DFT results

According to PBE, Sc2InAlN4 (R-3m) has a formation energy from the elements of -1.3 eV atom⁻¹.

At the r²SCAN level, InGaNAs (R3m, No. 160) shows a formation energy from the elements of 0.1 eV atom⁻¹.

At the PBEsol level, MgGeN2 (R-3m, No. 166) shows a formation energy from the elements of -0.5 eV atom⁻¹.

According to SevenNet-0 (machine-learned potential), ZrNbSi2 (R-3m, No. 166) (remark: doubtful: it relaxed to a cell whose proportions differ from the given one's by over 8%) has a formation energy from the elements of -0.5 eV atom⁻¹.

According to r2SCAN+rVV10, BN (P-6m2, No. 187) (initial symmetry P-6m2) (remark: doubtful: it includes the strain energy of another functional's geometry) has a formation energy from the elements of -1.5 eV atom⁻¹. Experimentally, BN (phase not stated) has a formation enthalpy of -254.4 kJ/mol (298 K).

At the LDA level, AgAlTe2 (I-42d) shows a formation energy from the elements of -0.3 eV atom⁻¹.

According to PBE, ZrTaCN (P4/mmm, No. 123) has a formation energy from the elements of -1.0 eV atom⁻¹.

According to PET-MAD-S 1.6 (machine-learned potential), Mo2RhPt (P4mm, No. 99) has a formation energy from the elements of -0.1 eV atom⁻¹.

At the SevenNet-l3i5 (machine-learned potential) level, Hf2TiC2N (P-3m1) shows a formation energy from the elements of -1.3 eV atom⁻¹.

According to r²SCAN, TiTaCN (P3m1, No. 156) has a formation energy from the elements of -1.2 eV atom⁻¹.

According to PBE, KMgBi (P4/nmm, No. 129) (remark: doubtful: it includes the strain energy of another functional's geometry) has a formation energy from the elements of -0.5 eV atom⁻¹.

According to PBEsol, HfZrCN (P3m1, No. 156) has a formation energy from the elements of -1.3 eV atom⁻¹.